DD-PBE0 on HSE06 geometries predicts that In on Hf's site next to interstitial Cu in monoclinic HfO2 [P21/c] (charge -1, spin 1/2, about C1 symmetry, nucleus: Cu with 3 O at 1.96 to 2.27 Å, 1 In at 2.58 Å and 3 Hf at 2.58 to 2.76 Å, part of the defect and with the most spin) (remark: transition-metal guests' couplings missed their lab check; this charge is never the stable one) has an isotropic ⁶³Cu hyperfine coupling a of 2038 MHz and an axial ⁶³Cu hyperfine coupling b (A∥ = a + 2b) of 43.5 MHz.